DFT results

Compound  Space group  Method  Sulfur electric field gradient (V_zz) [×10²¹ V/m²]  EFG asymmetry parameter η at the S site  Magnitude of e²qQ/h at the S site [MHz]  Highest nuclear quadrupole resonance frequency of sulfur [MHz]
Mn(SO4)(OH)·2H2O  #14  r²SCAN+U+rVV10  3.04  0.39  5.10  2.62